Calculated properties

HSE06 hybrid DFT predicts that In7Sn2 [P-31m] (remark: doubtful) has a DOS within ~0.2 eV of EF of 0.412 states/eV per atom.
optB88-vdW+SOC predicts that YSn [Cmcm] has a DOS within ~0.2 eV of EF of 0.581 states/eV per atom.